[DFT (PBEsol)] orthorhombic tantalum tungsten silicide (TaW₃Si₈) (Fmmm), neutral silicon vacancy (next to 5 Si, 2 Ta and 3 W), calculated in a cell of 24 atoms: density of states within about 0.4 eV of the Fermi energy = 0.359 states/eV per atom